{"formula": "Au2ZnGa8", "sg": "C2/m", "xc": "r²SCAN", "resistivity times mean free path along worst axis [×10⁻¹⁶ Ω m²]": 16.6}
{"formula": "Zr2AuGa2", "sg": "P4/mbm", "xc": "r²SCAN", "resistivity times mean free path along worst axis [×10⁻¹⁶ Ω m²]": 61.6}
{"formula": "Ca4PtBi", "sg": "C2/c", "xc": "r²SCAN", "resistivity times mean free path along worst axis [×10⁻¹⁶ Ω m²]": 42.0}
{"formula": "Zr4InSnN2", "sg": "P-6m2", "xc": "r²SCAN", "resistivity times mean free path along worst axis [×10⁻¹⁶ Ω m²]": 29.2}
{"formula": "Mg8RhIn2", "sg": "Immm", "xc": "r²SCAN", "resistivity times mean free path along worst axis [×10⁻¹⁶ Ω m²]": 16.8}
{"formula": "YPd5Ga2", "sg": "I4/mmm", "xc": "r²SCAN", "resistivity times mean free path along worst axis [×10⁻¹⁶ Ω m²]": 37.5}
{"formula": "RhSi4P4", "sg": "P1", "xc": "r²SCAN", "resistivity times mean free path along worst axis [×10⁻¹⁶ Ω m²]": 30.4}
{"formula": "Ag5RhBr12", "sg": "C2/m", "xc": "r2SCAN+rVV10", "resistivity times mean free path along worst axis [×10⁻¹⁶ Ω m²]": 94.9, "spin polarisation of current [%]": -75}
{"formula": "Ta2Cr3Ge", "sg": "P63/mmc", "xc": "r²SCAN", "resistivity times mean free path along worst axis [×10⁻¹⁶ Ω m²]": 25.9}
{"formula": "TmNi2Si2", "sg": "I4/mmm", "xc": "r²SCAN", "resistivity times mean free path along worst axis [×10⁻¹⁶ Ω m²]": 11.6}
{"formula": "SrPd2Ge", "sg": "R-3m", "xc": "r²SCAN", "resistivity times mean free path along worst axis [×10⁻¹⁶ Ω m²]": 64.3}
{"formula": "Zr2PdZn", "sg": "I4/mmm", "xc": "r²SCAN", "resistivity times mean free path along worst axis [×10⁻¹⁶ Ω m²]": 9.34}
{"formula": "ordered Ba0.5Sr0.5RhGe", "sg": "P4mm", "xc": "r2SCAN+rVV10", "resistivity times mean free path along worst axis [×10⁻¹⁶ Ω m²]": 32.3}
{"formula": "Li4SrYb2P4", "sg": "Immm", "xc": "r²SCAN", "resistivity times mean free path along worst axis [×10⁻¹⁶ Ω m²]": 678, "spin polarisation of current [%]": 67}
{"formula": "Na3PdBr6", "sg": "R-3", "xc": "r2SCAN+rVV10", "resistivity times mean free path along worst axis [×10⁻¹⁶ Ω m²]": 134, "spin polarisation of current [%]": 99}
{"formula": "La2Y3Rh2", "sg": "C2/m", "xc": "r²SCAN", "resistivity times mean free path along worst axis [×10⁻¹⁶ Ω m²]": 24.1, "spin polarisation of current [%]": -2}